DFT results

β-Si3N4(0001) with 6.0 NH2 and 6.0 NH per nm², etch step (*N)2(*NH)SiF + HF(g) + H2O(g) → (*N)2SiF2···*NH2 + H2O(g) (HF adding across the Si-N back bond (to *NH), with H2O as the proton's relay; biaxially strained by -2%), 1.44 nm² cell by r²SCAN+rVV10 → calculated thin-slab energy gap before the reaction step, taking surface states into account 3.79 eV